Calculated properties

formula  symmetry  functional  result
LaHICl  P6<sub>3</sub>mc  r²SCAN+rVV10  average phonon frequency of the La atoms 123 cm-1; average phonon frequency of the H atoms 920 cm-1; average phonon frequency of the I atoms 87 cm-1; average phonon frequency of the Cl atoms 163 cm-1
TiSe<sub>5</sub>  Cmcm  r²SCAN+rVV10  average phonon frequency of the Ti atoms 257 cm-1; average phonon frequency of the Se atoms 141 cm-1
suolunite (Ca<sub>2</sub>Si<sub>2</sub>O<sub>5</sub>(OH)<sub>2</sub>·H<sub>2</sub>O)  -  DFT (r2SCAN)  average phonon frequency of the Ca atoms 212 cm-1; average phonon frequency of the H atoms 1652 cm-1; average phonon frequency of the Si atoms 591 cm-1; average phonon frequency of the O atoms 467 cm-1
AgCuAl2Te4  I-42m  r²SCAN+rVV10  average phonon frequency of the Ag atoms 87 cm-1; average phonon frequency of the Cu atoms 127 cm-1; average phonon frequency of the Al atoms 272 cm-1; average phonon frequency of the Te atoms 113 cm-1
Na<sub>2</sub>WTe<sub>4</sub>O<sub>12</sub>  C2/c  DFT (r2SCAN)  average phonon frequency of the Na atoms 176 cm-1; average phonon frequency of the W atoms 190 cm-1; average phonon frequency of the Te atoms 178 cm-1; average phonon frequency of the O atoms 421 cm-1
post-perovskite MgGeO3  Cmcm  DFT (r2SCAN)  average phonon frequency of the Mg atoms 270 cm-1; average phonon frequency of the Ge atoms 286 cm-1; average phonon frequency of the O atoms 492 cm-1
Sr<sub>2</sub>GeAsN  P2<sub>1</sub>/m  DFT (r2SCAN)  average phonon frequency of the Sr atoms 118 cm-1; average phonon frequency of the Ge atoms 185 cm-1; average phonon frequency of the As atoms 124 cm-1; average phonon frequency of the N atoms 393 cm-1
HgBeTe2  Cm  r²SCAN+rVV10  average phonon frequency of the Hg atoms 64 cm-1; average phonon frequency of the Be atoms 402 cm-1; average phonon frequency of the Te atoms 114 cm-1
ZrPtGe  F-43m  DFT (r2SCAN)  average phonon frequency of the Zr atoms 197 cm-1; average phonon frequency of the Pt atoms 121 cm-1; average phonon frequency of the Ge atoms 173 cm-1
BaSrCa<sub>2</sub>Se<sub>4</sub>  P2/m  r²SCAN+rVV10  average phonon frequency of the Ba atoms 98 cm-1; average phonon frequency of the Sr atoms 113 cm-1; average phonon frequency of the Ca atoms 167 cm-1; average phonon frequency of the Se atoms 123 cm-1
ScTi2N2  Immm  DFT (r2SCAN)  average phonon frequency of the Sc atoms 255 cm-1; average phonon frequency of the Ti atoms 280 cm-1; average phonon frequency of the N atoms 517 cm-1
A15 V<sub>3</sub>Ga  -  DFT (r2SCAN)  average phonon frequency of the V atoms 203 cm-1; average phonon frequency of the Ga atoms 189 cm-1
SnSbSe<sub>3</sub>  P2<sub>1</sub>/m  r²SCAN+rVV10  average phonon frequency of the Sn atoms 99 cm-1; average phonon frequency of the Sb atoms 96 cm-1; average phonon frequency of the Se atoms 112 cm-1
tetragonal AgI  -  r²SCAN+rVV10  average phonon frequency of the Ag atoms 63 cm-1; average phonon frequency of the I atoms 82 cm-1
Pd<sub>2</sub>Se<sub>3</sub>  Cmcm  r²SCAN+rVV10  average phonon frequency of the Pd atoms 145 cm-1; average phonon frequency of the Se atoms 160 cm-1
Te4O9  R-3  r²SCAN+rVV10  average phonon frequency of the Te atoms 200 cm-1; average phonon frequency of the O atoms 431 cm-1
C<sub>8</sub>H<sub>4</sub>CuN<sub>2</sub>O<sub>4</sub>  Pnma  r²SCAN+rVV10  average phonon frequency of the Cu atoms 195 cm-1; average phonon frequency of the C atoms 878 cm-1; average phonon frequency of the O atoms 466 cm-1; average phonon frequency of the N atoms 753 cm-1; average phonon frequency of the H atoms 1683 cm-1
Mn<sub>5</sub>Ga<sub>6</sub>  C2/m  DFT (r2SCAN)  average phonon frequency of the Mn atoms 178 cm-1; average phonon frequency of the Ga atoms 149 cm-1
Cu<sub>2</sub>MgSnTe<sub>4</sub>  I-4  r²SCAN+rVV10  average phonon frequency of the Cu atoms 123 cm-1; average phonon frequency of the Mg atoms 234 cm-1; average phonon frequency of the Sn atoms 127 cm-1; average phonon frequency of the Te atoms 109 cm-1
clinopyroxene CaZnGe<sub>2</sub>O<sub>6</sub>  C2/c  DFT (r2SCAN)  average phonon frequency of the Ca atoms 210 cm-1; average phonon frequency of the Zn atoms 171 cm-1; average phonon frequency of the Ge atoms 296 cm-1; average phonon frequency of the O atoms 461 cm-1
K<sub>2</sub>PbP<sub>4</sub>O<sub>12</sub>  I-4  DFT (r2SCAN)  average phonon frequency of the K atoms 111 cm-1; average phonon frequency of the Pb atoms 75 cm-1; average phonon frequency of the P atoms 628 cm-1; average phonon frequency of the O atoms 509 cm-1
AgMgAsO<sub>4</sub>  I-4  DFT (r2SCAN)  average phonon frequency of the Ag atoms 74 cm-1; average phonon frequency of the Mg atoms 347 cm-1; average phonon frequency of the As atoms 322 cm-1; average phonon frequency of the O atoms 455 cm-1
cubic InAs  F-43m  r²SCAN+rVV10  average phonon frequency of the In atoms 121 cm-1; average phonon frequency of the As atoms 173 cm-1
Na₂UF₆  P3̄, no. 147  r²SCAN+U  average phonon frequency of the Na atoms 168 cm-1; average phonon frequency of the U atoms 134 cm-1; average phonon frequency of the F atoms 269 cm-1
LiBeAs  P4/nmm  DFT (r2SCAN)  average phonon frequency of the Li atoms 262 cm-1; average phonon frequency of the Be atoms 413 cm-1; average phonon frequency of the As atoms 161 cm-1
Ca<sub>2</sub>SiF<sub>8</sub>  C2/m  DFT (r2SCAN)  average phonon frequency of the Ca atoms 228 cm-1; average phonon frequency of the Si atoms 564 cm-1; average phonon frequency of the F atoms 335 cm-1
Mn<sub>3</sub>Si<sub>2</sub>Te<sub>6</sub>  P-31c  r²SCAN+rVV10  average phonon frequency of the Mn atoms 119 cm-1; average phonon frequency of the Si atoms 331 cm-1; average phonon frequency of the Te atoms 100 cm-1
GeSb<sub>2</sub>Te<sub>4</sub>  R3m  r²SCAN+rVV10  average phonon frequency of the Ge atoms 115 cm-1; average phonon frequency of the Sb atoms 89 cm-1; average phonon frequency of the Te atoms 90 cm-1
YAcO₂Se  P4mm, no. 99  DFT (r2SCAN)  average phonon frequency of the Y atoms 192 cm-1; average phonon frequency of the Ac atoms 102 cm-1; average phonon frequency of the O atoms 378 cm-1; average phonon frequency of the Se atoms 124 cm-1
double perovskite La<sub>2</sub>NiMnO<sub>6</sub>  P2<sub>1</sub>/c  r²SCAN+U  average phonon frequency of the La atoms 130 cm-1; average phonon frequency of the Ni atoms 244 cm-1; average phonon frequency of the Mn atoms 348 cm-1; average phonon frequency of the O atoms 400 cm-1
BaSeO4  I41/a  DFT (r2SCAN)  average phonon frequency of the Ba atoms 94 cm-1; average phonon frequency of the Se atoms 336 cm-1; average phonon frequency of the O atoms 426 cm-1
NaSrRhH<sub>6</sub>  F-43m  DFT (r2SCAN)  average phonon frequency of the Na atoms 143 cm-1; average phonon frequency of the Sr atoms 123 cm-1; average phonon frequency of the Rh atoms 167 cm-1; average phonon frequency of the H atoms 1086 cm-1